DFT results

Si in #227, Ti on an interstitial site at the Shockley partial with a 90° angle between Burgers vector and dislocation line, Burgers vector 1/6⟨112⟩, line along ⟨110⟩, glide plane (111), core structure: glide set, with the double-period reconstruction, one defect per 15.4 Å of line by r2SCAN meta-GGA (remark: this method missed its lab check) => Eb to the dislocation (q = +1, Eb > 0 attractive) 0.42 eV